| formula | space group | case | functional | remark | result |
|---|---|---|---|---|---|
| amorphous SiO2 surface with an OH density of 4.1 nm⁻² | - | inhibitor layer of (dimethylamino)dimethyl(3,3,3-trifluoropropyl)silane (bound by SiMe2(C2H4CF3)(NMe2) + H* → SiC5H10F3* + C2H7N), 1.45 nm² surface unit cell | ωB97M-V//r2SCAN+rVV10 | r2SCAN+rVV10 missed its lab check on layers' densities and losses; one patch of a glass that a learned potential made; the slab has a lower form | number of molecules per unit area at saturation (until sites run out or further molecules gain over 0.5 eV less than the first) 2.1 molecules per nm² |
| bare (100) face of TiN | - | reaction MoO2Cl2 → MoO2Cl* + Cl* at a full inhibitor layer of butanal (bound by butanal → C4H7O* + ½ H2; 5.6 per nm²), 1.78 nm² surface unit cell | r2SCAN+rVV10 | not checked against measurements; from a constrained structure, not a true saddle; the top may be a constrained point on the way into the layer | transition-state energy relative to the separated reactants 0.22 eV; change in transition-state energy on inhibition, inhibited minus uninhibited, most favourable site on each surface 4.18 eV |
| polar orthorhombic ZrO2 (space group Pca2_1) with 3.12% of the cations replaced by Sc and 3.12% by V | - | cell and ions relaxed to zero stress, single Zr30ScVO64 SQS cell, single-domain state, 1 along the long axis, 3 along P measured from the fluorite phase | r²SCAN | not checked against measurements | stiffness matrix element C44 79 GPa; stiffness matrix element C55 69 GPa; stiffness matrix element C66 106 GPa |
| Al dopant on the Hf site at the 180° (010) domain wall in orthorhombic Pca2_1 Hf0.5Zr0.5O2 | - | with the tetragonal pattern kept and the polar layers in register, cations ordered in planes that alternate along c, at +1% biaxial strain across the polar axis, charge -1, defect at (0, 0, 0) of the non-polar parent's cell, one defect per 53 Å² of wall | HSE06 on r2SCAN+rVV10 geometries | not checked against measurements; the wall slides freely from some places; the wall is held partway through a step, so it depends on the defects' spacing; uncorrected for its images' field, which can attract the wall | defect binding energy at the domain wall, where positive values favour binding 0.402 eV |
| melt-quenched amorphous InGaZnO4 (quench rate 270 K/ps) | - | In atom (bonded to 6 O; 3.70 Å from the defect) at an O vacancy holding two H (charge +2; as one H on metal and a hydroxyl; the missing O was bonded to 2 In, 1 Ga and 1 Zn; nearest metals Ga at 1.7 Å, Zn at 2.2 Å, In at 2.3 Å, In at 2.3 Å and In at 3.7 Å) | LAK on r2SCAN geometries | such values missed their lab check, which had only other elements; a learned potential made the glass | ¹¹⁵In quadrupole coupling C_Q (eQV_zz/h) 189 MHz |
| PF adsorbed on Ru(0001) | - | - | RPBE//rev-vdW-DF2 | the same calculation in rev-vdW-DF2 missed its lab check | E_f [HF(g)/PH3(g)/H2(g) reference] -2.05 eV |
| amorphous In-Ga-Zn oxide (In:Ga:Zn = 1:3:2) | - | O atom (bonded to 1 In, 2 Ga and 1 Zn at 1.84 to 2.41 Å), defect-free, quenched sample 2 | r²SCAN | such values missed their lab check; a learned potential made the glass | ¹⁷O NMR quadrupolar coupling parameter C_Q 4.12 MHz; quadrupole asymmetry parameter η 0.53 |
| wurtzite zinc(II) oxide | P63mc | Li–Al complex (Li(Zn)–Al(Zn)), charge 0, atom: O with 1 Al at 1.76 Å, 2 Zn at 1.99 Å and 1 Li at 2.10 Å, 1.8 Å from the defect | PBEsol ΔSCF on r2SCAN geometries | such values missed their lab check | binding-energy shift of the O 1s photoemission peak from its position in the defect-free material 0.09 eV |
| unsupported (011) nanosheet comprising 8 cationic layers of orthorhombic Pca21-HfO2 | - | polar axis along c, 1 O replaced by NH on each surface per 37 Å² cell | r2SCAN+rVV10 | not checked against measurements; it may have no barrier to the lower form; only metastable | cation layer 7–8 spacing (numbering from the +P face) 1.535 Å |
| gas-phase reaction Te(tBu)2 → Te(tBu) + tBu | - | - | ωB97M(2)//PBE0-D3(BJ) | spin-orbit coupling is treated only roughly | bond dissociation enthalpy at 298 K 201.9 kJ/mol |
| HfSiO4 | I41/amd | F migration by the interstitial mechanism, path: the lowest for long-range travel along one line, charge +1 | HSE | a rival form or path lies close; not checked against measurements | minimum eigenvalue of ΔPij = Pij(saddle) − ⟨Pij(ground state)⟩, averaged over orientations, P being the elastic dipole tensor (positive for expansion) -15.5 eV; middle principal value of the elastic dipole difference between the transition state and the orientational average of the ground state, positive for expansion -8.3 eV; maximum eigenvalue of the elastic dipole difference P_saddle − ⟨Pgs⟩, with ⟨ ⟩ the average over orientations (positive = expansive) -0.4 eV |
| cubic molybdenum | Im-3m | free-standing 1.82 nm thick (111) film, 20 ML thick | RPBE on rescaled r2SCAN geometries | this method missed its lab check on elements' work functions | work function Φ 3.79 eV |
| amorphous 2:1:1 indium-gallium-zinc oxide | - | O atom (bonded to 1 In, 1 Ga and 1 Zn; 3.78 Å from the defect) at interstitial H (charge +1; as a hydroxyl; nearest metals In at 2.4 Å, In at 2.5 Å, Ga at 2.6 Å, In at 2.8 Å and In at 3.0 Å) | r²SCAN | such values missed their lab check; a learned potential made the glass | ¹⁷O NMR quadrupolar coupling parameter C_Q 5.28 MHz; quadrupole asymmetry parameter η 0.16 |
| WSe2 (2H polytype, P63/mmc) containing 5.0×10²⁰ Ta atoms per cm³ on 3.12% of its W lattice sites | - | bulk layered host at its undoped r2SCAN+rVV10 lattice constants, regularly spaced neutral dopants, without spin-orbit effects | r2SCAN on r2SCAN+rVV10 geometries | not checked against measurements | energy of the conduction valley at 0.25 of the way from K to H relative to the band edge (undoped host) 0.255 eV; change on doping in the energy of the conduction valley at 0.25 of the way from K to H relative to the band edge 0.012 eV; depth of the valence valley at K below the valence band edge (undoped host) 0.225 eV; change on doping in the depth of the valence valley at K below the valence band edge -0.041 eV |
| amorphous In-Zn oxide (In:Zn = 1:3) | - | Zn atom (bonded to 4 O; 3.20 Å from the defect) at interstitial H (charge +1; as a hydroxyl; nearest metals Zn at 2.5 Å, In at 2.6 Å, Zn at 2.6 Å, Zn at 2.6 Å and Zn at 2.6 Å) | LAK on r2SCAN geometries | such values missed their lab check; a learned potential made the glass; the sign means little, as η is near 1 | nuclear quadrupole coupling constant C_Q of ⁶⁷Zn 17.2 MHz |
| Si vacancy near the interface of SiO2 on 4H-SiC(11-20) | - | 0.7 Å into the 4H-SiC from interface 2, at a site bonded to 3 C + 1 O, Fermi level at the VBM of 4H-SiC, against Si | r²SCAN | one site in one model; the defect moves or rebonds away from this site; includes a wider rearrangement of the stack; not converged with the cell's size; not checked against measurements | defect formation energy in charge state +2 1.26 eV |